We ran r²SCAN+U on the cesium rubidium vanadium fluoride CsRb2V3F12 (P-1) and found that its electrons per atom (filled shells, F 2p) is 5.7 and its band centre from the valence band top (filled shells, F 2p) is -4.75 eV.

We ran r2SCAN on Mn6Ga5 intermetallic (C2/m) and found that its electrons per atom (filled shells, Mn 3d) is 5.7, its band centre from the Fermi level (filled shells, Mn 3d) is -2.81 eV, its electrons per atom (filled shells, Ga 4s) is 1.3, its band centre from the Fermi level (filled shells, Ga 4s) is -6.63 eV, its electrons per atom (filled shells, Ga 4p) is 2.5 and its band centre from the Fermi level (filled shells, Ga 4p) is -3.45 eV.

We ran r²SCAN+rVV10 on the rubidium lithium neptunium sulfide Rb2LiNpS4 (P2/m) and found that its electrons per atom (filled shells, Rb 4p) is 6.0, its band centre from the valence band top (filled shells, Rb 4p) is -10.83 eV, its electrons per atom (filled shells, Np 6d) is 2.6, its electrons per atom (filled shells, Np 5f) is 3.9, its band centre from the valence band top (filled shells, Np 5f) is -1.13 eV and its electrons per atom (filled shells, S 3p) is 4.7.

We ran r2SCAN on Y4Ir3Ga16 (P4/mmm) and found that its electrons per atom (filled shells, Ga 4p) is 2.0 and its band centre from the Fermi level (filled shells, Ga 4p) is -3.61 eV.

When Zr3C2As (P63/mmc) is calculated with r2SCAN, the electrons per atom (filled shells, Zr 4d) is 2.8, the electrons per atom (filled shells, C 2p) is 3.3, the band centre from the Fermi level (filled shells, C 2p) is -2.96 eV, the electrons per atom (filled shells, As 4s) is 1.5, the band centre from the Fermi level (filled shells, As 4s) is -11.00 eV and the electrons per atom (filled shells, As 4p) is 3.8.

When Sn3TeS2 (Immm) is calculated with r²SCAN+rVV10, the electrons per atom (filled shells, Sn 5s) is 1.9, the band centre from the Fermi level (filled shells, Sn 5s) is -6.45 eV, the electrons per atom (filled shells, Sn 5p) is 1.8, the electrons per atom (filled shells, Te 5s) is 1.7, the band centre from the Fermi level (filled shells, Te 5s) is -11.94 eV and the electrons per atom (filled shells, Te 5p) is 4.3.

When Sr2RhIr intermetallic (Amm2) is calculated with r2SCAN, the electrons per atom (filled shells, Rh 4d) is 8.6, the band centre from the Fermi level (filled shells, Rh 4d) is -2.38 eV, the electrons per atom (filled shells, Ir 5d) is 8.3 and the band centre from the Fermi level (filled shells, Ir 5d) is -2.30 eV.

When Cs2PdS2O8 (P-1) is calculated with r2SCAN, the electrons per atom (filled shells, O 2p) is 4.9 and the band centre from the valence band top (filled shells, O 2p) is -3.58 eV.